DFT-PBEsol predicts that the (110) zinc-blende GaSb surface in F-43m (t_film = 4.3 Å) has an average nearest-neighbour interatomic distance of 2.606 Å, a slab thickness between the outermost nuclei of 2.750 Å and a shortest interatomic distance d_min of 2.606 Å.

Stillinger-Weber (force field) predicts that Hg2Zn2S3Se in P3m1 (remark: without LO-TO splitting) has a maximum zone-center phonon frequency (no LO-TO splitting) of 428 cm^-1.